* gas-phase dissociative electron attachment e⁻ + RuCpH(CO) → RuH(CO)⁻ + Cp: CCSD(T)//ωB97X-D3(BJ) (remark: not checked against measurements; some of this molecule's thresholds have a large triples correction; a ground state's spin is unsure) reaction threshold energy from thermochemistry at 0 K 2.90 eV